Within optPBE-vdW, Ir10CoNi in I4/mmm is found to have a magnetic moment of 0.2 μB/atom.
Ni5Co in #123 ([110] axis strained by +1.6%, remaining dimensions unchanged) was studied in HSE03 (remark: doubtful: the cell isn't fully relaxed), where its magnetic moment equals 1.0 μB/atom.